First-principles data

According to ωB97M-V//r2SCAN+rVV10, H2 adsorbed on amorphous Si3N4 with 4.3 NH2 and 4.3 NH per nm², carrying the product of N-H* + Ru(acac)2(CO)2 → N-Ru(acac)(CO)2* + Hacac (2.33 nm² cell) (remark: not checked against measurements; one patch of a glass that a learned potential made; the precursor's own reaction is doubtful; the slab has a lower form) has an energy change on adsorption of the intact molecule (negative if bound) of -0.63 eV.

According to optB88-vdW//r2SCAN+rVV10, the reaction Mo(PhEt)2 → C16H19Mo* + H* (by C-H scission, with the H going to the surface's N; Mo(PhEt)2 = bis(ethylbenzene)molybdenum) on pristine cubic TaN(100), distorted (1.54 nm² cell) (remark: r2SCAN+rVV10 missed its lab check on barriers; a higher saddle may lie on the way; a structure isn't fully relaxed; its electronic state is in doubt; the ideal slab's distortion is peculiar to this cell) has a TS energy relative to separated reactants of -0.76 eV.